First-principles data

CsRbCaCl4, (100)-oriented slab, ~8 Å thick, outermost Ca replaced by Cd; HSEsol; theoretical minimum direct band gap: 4.854 eV
PtNi3Si4 in P21/m, Zn replacing Si (next to 6 Ni and 2 Si), site fraction 1/16; DFT (r2SCAN); substitutional energy: 0.3 eV
(11-20) NiCuSb2 surface in P-3m1, 8.1 Å thick; DFT-PBEsol; specific surface energy: 1.0 J/m²
Ga3Al3Sb2PAs3 in Cm; vdW-DF2; E_f: -0.4 eV per atom